DFT results

InP (indium monophosphide) in F-43m, no. 216, ordered alloy with aluminum at a site fraction x = 1/8 on the indium sublattice, neutral In7AlP8 cell of symmetry F-43m, in shear on (111) along [11-2], other stresses relaxed / RPBE (remark: not checked against measurements; earlier instabilities weren't tested) / theoretical shear strength at the first true-stress peak: 4.56 GPa / γ_eng at τ_peak: 38.5 % / relative change in theoretical shear strength compared with the undoped material: 3.4 %
Si (elemental silicon) in P6_3/mmc, no. 194, hexagonal-diamond structure, in shear on (10-10) along [-12-10], other stresses relaxed / r²SCAN (remark: this method missed its lab check) / theoretical shear strength at the first true-stress peak: 11.2 GPa / theoretical strength as a fraction of the shear modulus (τth/μ): 0.152